A Zn atom (bonded to 4 O at 1.91 to 2.25 Å) in amorphous phase of InGaZnO4 (270 K/ps quench) (pristine, quenched model 7) was studied in r²SCAN (remark: such values missed their lab check; a learned potential made the glass), where its ⁶⁷Zn quadrupolar coupling constant C_Q equals -28.0 MHz and its η (EFG) equals 0.83.